## cubic PtSnS (space group P2_13, cubic)
r²SCAN+rVV10 results
hole effective mass in the heaviest direction: 0.38 m_0
splitting between the top two valence bands at the VBM: 0.63 eV
smallest vertical gap to the next band up among states near the conduction band edge: 0.07 eV
smallest separation ΔE_min to the next band for near-edge hole states: 0.26 eV
maximum electron or hole effective mass over all directions: 1.62 m_0

## rhombohedral HgMnS2 (space group R3m, rhombohedral)
r²SCAN+rVV10 results
hole effective mass in the heaviest direction: 3.61 m_0
splitting between the top two valence bands at the VBM: 0.18 eV
smallest vertical gap to the next band up among states near the conduction band edge: 1.79 eV
smallest separation ΔE_min to the next band for near-edge hole states: 0.07 eV

## Tl2ICl (space group P4/mmm)
r²SCAN+rVV10 results
hole effective mass in the heaviest direction: 0.65 m_0
splitting between the top two valence bands at the VBM: 0.48 eV
smallest vertical gap to the next band up among states near the conduction band edge: 0.12 eV
smallest separation ΔE_min to the next band for near-edge hole states: 0.21 eV
average effective mass of the heavier carrier: 0.56 m_0

## monoclinic Rb2Cu2ZrS4 (space group C2/m, monoclinic)
a calculation of effective masses (r²SCAN on HSE06's structure, without spin-orbit coupling) results
remark: or more
hole effective mass in the heaviest direction: 50 m_0

## orthorhombic SrZn2O3 (space group Immm, orthorhombic)
r2SCAN results
hole effective mass in the heaviest direction: 7.15 m_0
splitting between the top two valence bands at the VBM: 0.87 eV
smallest vertical gap to the next band up among states near the conduction band edge: 2.90 eV
smallest separation ΔE_min to the next band for near-edge hole states: 0.64 eV

## rhombohedral ordered LuOI0.5Br0.5 (space group R-3m, rhombohedral)
r2SCAN results
remark: or more
hole effective mass in the heaviest direction: 50 m_0

## rhombohedral TlLuS2 (space group R-3m, rhombohedral)
r2SCAN results
hole effective mass in the heaviest direction: 0.69 m_0
splitting between the top two valence bands at the VBM: 1.00 eV
smallest vertical gap to the next band up among states near the conduction band edge: 0.55 eV
smallest separation ΔE_min to the next band for near-edge hole states: 0.91 eV

## tetragonal InBr (space group I4_1/amd, tetragonal)
r²SCAN+rVV10 results
hole effective mass in the heaviest direction: 15.73 m_0
splitting between the top two valence bands at the VBM: 1.10 eV
smallest vertical gap to the next band up among states near the conduction band edge: 1.05 eV
smallest separation ΔE_min to the next band for near-edge hole states: 0.76 eV
average effective mass of the heavier carrier: 0.38 m_0

## B2SeS (space group R3m)
r²SCAN+rVV10 results
hole effective mass in the heaviest direction: 1.49 m_0
splitting between the top two valence bands at the VBM: 1.01 eV
smallest vertical gap to the next band up among states near the conduction band edge: 0.60 eV
smallest separation ΔE_min to the next band for near-edge hole states: 0.91 eV
limited electron density-of-states effective mass: 2.43 m_0

## cubic K2Pb2O3 (space group I2_13, cubic)
r2SCAN results
hole effective mass in the heaviest direction: 0.34 m_0
splitting between the top two valence bands at the VBM: 1.57 eV
smallest vertical gap to the next band up among states near the conduction band edge: 0.00 eV
smallest separation ΔE_min to the next band for near-edge hole states: 1.42 eV
magnitude of the exchange splitting of the conduction band edge: 0.00 eV
energy separation between the VBM and the opposite-spin valence band edge: 0.00 eV

## monoclinic CrSeS (space group C2/m, monoclinic)
r²SCAN+rVV10 results
hole effective mass in the heaviest direction: 2.49 m_0
splitting between the top two valence bands at the VBM: 0.90 eV
smallest vertical gap to the next band up among states near the conduction band edge: 0.32 eV
smallest separation ΔE_min to the next band for near-edge hole states: 0.17 eV

## tetragonal La2O2Te (space group I4/mmm, tetragonal)
r2SCAN results
hole effective mass in the heaviest direction: 2.42 m_0
splitting between the top two valence bands at the VBM: 1.12 eV
smallest vertical gap to the next band up among states near the conduction band edge: 0.11 eV
smallest separation ΔE_min to the next band for near-edge hole states: 0.00 eV
magnitude of the exchange splitting of the conduction band edge: 0.00 eV
energy separation between the VBM and the opposite-spin valence band edge: 0.00 eV